Calculated properties

| Compound | Space group | System | Functional | Remark | Result |
|---|---|---|---|---|---|
| zinc(II) selenide | - | Cl-on-Se substitution next to a vacant Zn site, charge -1, atom: Zn with 3 Se at 2.43 to 2.44 Å and 1 Cl at 2.48 Å, 2.5 Å from the defect | PBEsol ΔSCF on r²SCAN geometries | such values missed their lab check, which had only other elements | Zn 2p BE shift vs. pristine crystal 0.03 eV |
| gallium zinc oxide (amorphous, 5 Ga per 1 Zn) | - | Zn atom (neighbours O at 1.91, 1.93, 2.00 and 2.03 Å; nearest metal Ga at 2.84 Å; 2.54 Å from the defect) at an O vacancy (charge +2; the missing O was bonded to 3 Ga and 1 Zn; nearest metals Ga at 1.9 Å, Ga at 2.3 Å, Zn at 2.5 Å, Ga at 2.8 Å and Ga at 3.0 Å) | LAK ΔSCF on r²SCAN geometries | not checked against measurements; a learned potential made the glass; includes a lasting rearrangement of the glass; without the cell's charged background, about 0.2 eV higher per unit of positive charge | core-electron binding energy shift ΔCEBE of Zn 2p from the Zn mean in the defect-free film -0.20 eV |
| gallium zinc oxide (amorphous, 1 Ga per 5 Zn) | - | Zn atom (neighbours O at 1.90, 1.92, 2.00 and 2.19 Å; nearest metal Ga at 3.06 Å; 2.63 Å from the defect) at interstitial H (charge +1; as a hydroxyl; nearest metals Zn at 2.4 Å, Ga at 2.5 Å, Zn at 2.6 Å, Ga at 2.6 Å and Zn at 2.8 Å) | LAK ΔSCF on r²SCAN geometries | not checked against measurements; a learned potential made the glass; without the cell's charged background, about 0.2 eV higher per unit of positive charge | core-electron binding energy shift ΔCEBE of Zn 2p from the Zn mean in the defect-free film 0.48 eV |
| zinc-blende ZnS | F-43m | Au on Zn's site, charge -1, atom: Zn with 4 S at 2.28 to 2.35 Å, 3.8 Å from the defect | HSE06 ΔSCF on r²SCAN geometries | such values missed their lab check, which had only other elements | Zn 2p BE shift vs. pristine crystal -0.50 eV |
| all-amorphous HfO2-on-InGaZn4O7 stack | - | Zn atom (bonded to 4 O at 1.95 to 2.06 Å; 2.6 Å from the defect's centre; 1.8 Å into the amorphous InGaZn4O7 from the interface) at an O vacancy (charge +2; 0.6 Å into the amorphous InGaZn4O7 from the interface) in a stack | HSE06 ΔSCF | atoms' shifts narrowly missed their lab check; one small model of the interface; includes a wider rearrangement of the stack | ΔEB(Zn 2p) referenced to the average line position inside the a-InGaZn4O7 layer without the defect -0.11 eV |
| indium zinc oxide (amorphous, 1 In per 5 Zn) | - | Zn atom (neighbours O at 1.97, 1.98 and 2.01 Å; H at 1.58 Å; nearest metal Zn at 2.72 Å; 1.58 Å from the defect) at interstitial H (charge -1; as H on metal; nearest metals Zn at 1.6 Å, Zn at 1.8 Å, Zn at 2.2 Å, Zn at 3.3 Å and Zn at 3.3 Å) | LAK ΔSCF on r²SCAN geometries | not checked against measurements; a learned potential made the glass; usually not the lowest form at this charge; includes a lasting rearrangement of the glass; without the cell's charged background, about 0.2 eV higher per unit of positive charge | core-electron binding energy shift ΔCEBE of Zn 2p from the Zn mean in the defect-free film 0.05 eV |
| amorphous In-Ga-Zn oxide (In:Ga:Zn = 1:3:6) | - | Zn atom (with a share of the trapped electrons; neighbours O at 1.94, 2.00 and 2.03 Å; nearest metal Zn at 2.45 Å; 1.77 Å from the defect) at an O vacancy (charge 0; the missing O was bonded to 4 Zn; nearest metals Zn at 1.6 Å, Zn at 1.8 Å, Zn at 1.8 Å, Zn at 2.9 Å and Zn at 3.1 Å) | r²SCAN ΔSCF | not checked against measurements; a learned potential made the glass | core-electron binding energy shift ΔCEBE of Zn 2p from the Zn mean in the defect-free film -0.22 eV |
| non-crystalline In–Ga–Zn oxide with [In]:[Ga]:[Zn] = 1:3:2 | - | Zn atom (neighbours O at 1.97, 1.98 and 1.99 Å; H at 1.68 Å; nearest metal Ga at 2.89 Å; 1.68 Å from the defect) at interstitial H (charge -1; as H on metal; nearest metals Zn at 1.7 Å, Zn at 1.7 Å, Ga at 2.6 Å, Ga at 3.0 Å and Zn at 3.6 Å) | HSE06 ΔSCF on r²SCAN geometries | not checked against measurements; a learned potential made the glass; usually not the lowest form at this charge; without the cell's charged background, about 0.2 eV higher per unit of positive charge | core-electron binding energy shift ΔCEBE of Zn 2p from the Zn mean in the defect-free film 0.00 eV |